crystal, space group, system, method, remark, result
In2Ga2N3As, Pmm2, -, PET-OMat-S (machine-learned potential), -, formation enthalpy -0.1 eV atom⁻¹
NiAg5, Cmmm, "(001) biaxial strain, ε_∥ = +1.5%, ε_⊥ = 0", r2SCAN meta-GGA, -, N(E) within ~0.2 eV of E_F 0.359 states/eV per atom; strain energy 5.064 meV per atom; direction-averaged in-plane stress σ_ip (positive for tension) 3.247 GPa
Sr2IrCd, Cm, biaxially strained by +2.25% in the (001) plane, DFT (PBEsol), -, N(E) within ~0.2 eV of E_F 0.699 states/eV per atom; Fermi velocity averaged over the Fermi surface 3.862 10⁵ m/s; strain energy 10.99 meV per atom; direction-averaged in-plane stress σ_ip (positive for tension) 2.181 GPa
TiTa2Nb3, P4/mmm, +3% uniaxial deformation along [110], WC, -, N(E) within ~0.2 eV of E_F 1.679 states/eV per atom
K2LiIrBr6, P-3m1, -, r2SCAN meta-GGA, doubtful, hole effective mass m_h* harmonically averaged over directions 2.127 m_0
ZrNbRu2, Fm-3m, -, AM05, -, average volume per atom 16 Å^3/atom
RbKPdBr4, Pmmm, -, PET-OMAD-S+D3(BJ) (machine-learned potential), without LO-TO splitting, highest optical phonon frequency at Γ 259 cm^-1
Ge7Si, R3m, -, DFT-LDA, -, formation enthalpy 0.0 eV atom⁻¹